Computed values

Calculations on monoclinic KMnF4·H2O in C2/c with r²SCAN+SOC yield a magneto-crystalline anisotropy energy density K_MCA of 0.49 MJ/m³ and a magneto-crystalline anisotropy energy E_MCA of 0.33 meV per magnetic atom. Calculations on La4PdO7 in C2/m with r²SCAN yield a formation energy from the elements of -3.20 eV per atom. With r²SCAN+SOC, we obtain for orthorhombic KSrP in Pnma an electronic band gap at the r2SCAN+SOC level of 2.05 eV. With r²SCAN+rVV10, we obtain for rhombohedral thallium metaniobate in R-3 an effective mass of electrons of 1.20 m_0. With HSE, we obtain for Li3CoGa3O8 in R-3m a largest magnitude of the magnetisation integrated over one Co-centred atomic sphere of 1.04 Bohr magnetons. Calculations on tetragonal Cu2AuInS4 in I-42m with r²SCAN yield a copper 3d occupation number per atom of 9.6, a centroid of the occupied Cu 3d PDOS (EF = 0) of -2.38 eV, a gold 5d occupation number per atom of 9.5, a centroid of the occupied Au 5d PDOS (EF = 0) of -3.81 eV, an indium 5s occupation number per atom of 1.0 and a centroid of the occupied In 5s PDOS (EF = 0) of -6.76 eV. Calculations on InTi3S6 in R-3 with r²SCAN yield a reflectance (λ = 450 nm) of 23 %, a reflectance (λ = 550 nm) of 34 %, a reflectance (λ = 633 nm) of 36 % and a reflectance (λ = 650 nm) of 35 %. Calculations on TaV2O6 in Amm2 with r²SCAN+U yield an effective electron mass in the c direction of 2.9 m_0, an electron effective mass me* along the b direction of 9.4 m_0 and a me*[100] of 10 m_0. Calculations on tetragonal Cs3Cd2F7 in I4/mmm with r²SCAN yield an energy spacing of the two uppermost valence bands of 0.00 eV. Calculations on rhombohedral KLi2NpI6 in R3 with r²SCAN+rVV10 yield a DOS effective mass md* of the conduction band of 21 m_0, a CB effective density of states at 300 K of 2.3e+21 per cm³, a splitting between the lowest CB and the next like-spin CB of 0.05 eV, an energy separation to the opposite-spin conduction band minimum of 0.81 eV, an effective mass of a hole (m*h) of 17 m_0 and a hole density-of-states effective mass of 6.9 m_0. Calculations on FeRh4Zn2Ga in P4/mmm with r²SCAN yield a magnitude of the Ga quadrupole coupling constant of 0.383 MHz and a highest pure quadrupole resonance frequency of gallium of 0.191 MHz. Calculations on Pu5Si3 in I4/mcm with r²SCAN yield an ε1 at 633 nm of 6.2 and an Im(ε) at 633 nm of 20.